Computed values

Within rev-vdW-DF2, the sublimation 1/2 Ti2(C11H17)2F6(s) → TiC11F3H17(g) (C11H17 has SMILES CCc1c(C)c(C)[c-](C)c1C) (molecular crystal, space group P21/c, 8 formula units per primitive cell) (remark: this method missed its lab check on differences between like compounds; this functional's sublimation energies depend on the pseudopotentials) is found to have a static sublimation energy (no vibrations) of 106.2 kJ/mol and a sublimation enthalpy at 298 K (estimated as the static energy minus 2RT) of 101.2 kJ/mol. solid C3H9BF3P (SMILES C[P+](C)(C)[B-](F)(F)F) (molecular crystal, space group P21/m, 2 formula units per primitive cell) was studied in rev-vdW-DF2 (remark: this method missed its lab check on differences between like compounds; this functional's sublimation energies depend on the pseudopotentials), where its static sublimation energy (no vibrations) equals 99.7 kJ/mol, its sublimation enthalpy at 298 K equals 93.1 kJ/mol, its energy to separate the crystal into unrelaxed molecules equals 112.2 kJ/mol and its energy change of a free molecule on relaxing from its shape in the crystal equals -12.5 kJ/mol. Within rev-vdW-DF2, solid Al(C9H15N2)2(Me) (C9H15N2 has SMILES CC(C)(C)NCc1ccc[n-]1) (molecular crystal, space group P21/c, 8 formula units per primitive cell) (remark: this method missed its lab check on differences between like compounds; this functional's sublimation energies depend on the pseudopotentials) is found to have a static sublimation energy (no vibrations) of 135.7 kJ/mol, a sublimation enthalpy at 298 K (estimated as the static energy minus 2RT) of 130.7 kJ/mol, an energy to separate the crystal into unrelaxed molecules of 140.5 kJ/mol and an energy change of a free molecule on relaxing from its shape in the crystal of -4.8 kJ/mol. Within rev-vdW-DF2, solid W(C5H4tBu)2Cl2 (molecular crystal, space group P21, hypothetical packing copied from the Mo analogue) (remark: this method missed its lab check on differences between like compounds; this functional's sublimation energies depend on the pseudopotentials) is found to have a static sublimation energy (no vibrations) of 146.1 kJ/mol, a sublimation enthalpy at 298 K of 140.9 kJ/mol, an energy to separate the crystal into unrelaxed molecules of 167.5 kJ/mol and an energy change of a free molecule on relaxing from its shape in the crystal of -21.4 kJ/mol. Within r2SCAN-D4//rev-vdW-DF2, solid Fe(C15H19O)(C5H5) (C15H19O has SMILES c1c[cH-]c(OC2C3CC4CC(C3)CC2C4)c1) (molecular crystal, space group P21/c, 4 formula units per primitive cell) (remark: the same calculation in rev-vdW-DF2 missed its lab check on differences between like compounds) is found to have a static sublimation energy (no vibrations) of 117.5 kJ/mol, a sublimation enthalpy at 298 K (estimated as the static energy minus 2RT) of 112.5 kJ/mol and a D4 dispersion part of the static sublimation energy of 81.0 kJ/mol. the sublimation 1/2 Al2(C9H14N2)2(Me)2(s) → AlC10H17N2(g) (C9H14N2 has SMILES CC(C)(C)[N-]Cc1ccc[n-]1) (molecular crystal, space group P21/c, 4 formula units per primitive cell) was studied in rev-vdW-DF2 (remark: this method missed its lab check on differences between like compounds; this functional's sublimation energies depend on the pseudopotentials), where its static sublimation energy (no vibrations) equals 192.7 kJ/mol and its sublimation enthalpy at 298 K (estimated as the static energy minus 2RT) equals 187.7 kJ/mol.